Calculated properties

orthorhombic VCrB2 (Amm2), +1.5% (001) biaxial strain by DFT (r2SCAN) => longest Cr–neighbour distance in the first coordination sphere 2.280 Å, strain along the (001) plane normal -0.653 %
CrPTe3 (C2/m), -1% biaxial strain in the (001) plane by rev-vdW-DF2 => longest Cr–neighbour distance in the first coordination sphere 2.707 Å, strain along the (001) plane normal 0.928 %
monoclinic Cr2Mn (C2/m), -3% (010) biaxial strain by DFT (r2SCAN) => longest Cr–neighbour distance in the first coordination sphere 2.412 Å, strain along the (010) plane normal 2.330 %
orthorhombic ZrCrSi4C6 (Pmm2) by DFT (r2SCAN) => longest Cr–neighbour distance in the first coordination sphere 1.968 Å
monoclinic Cr7Ga3 (C2/m), ε_[010] = +3%, uniaxial by DFT (PBEsol) (remark: doubtful) => longest Cr–neighbour distance in the first coordination sphere 3.091 Å, ⟨ε⊥⟩ -0.717 %
orthorhombic Cr3Au5 (Cmmm), pressurized to 6 GPa by DFT (PBEsol) (remark: not the ground state) => longest Cr–neighbour distance in the first coordination sphere 3.082 Å, ΔV/V0 -3.964 %
tongbaite (Cr3C2) by DFT (r2SCAN) => longest Cr–neighbour distance in the first coordination sphere 2.107 Å
orthorhombic Zr2CrMnCo2 (Cmcm) by DFT (PBEsol) (remark: doubtful) => longest Cr–neighbour distance in the first coordination sphere 2.444 Å
orthorhombic IrCr2SbO8 (Cmmm) by DFT (r2SCAN) (remark: doubtful) => longest Cr–neighbour distance in the first coordination sphere 1.977 Å
orthorhombic CrCo (Pnma), pressurized to 5 GPa by DFT (r2SCAN) => longest Cr–neighbour distance in the first coordination sphere 2.506 Å, ΔV/V0 -1.677 %
orthorhombic Ti2Cr2CN3 (Cmm2), ε_[001] = +1.5%, uniaxial by DFT (r2SCAN) => longest Cr–neighbour distance in the first coordination sphere 2.185 Å, ⟨ε⊥⟩ -0.253 %
Ta6CrMo5 (Immm) by DFT (r2SCAN) => longest Cr–neighbour distance in the first coordination sphere 2.753 Å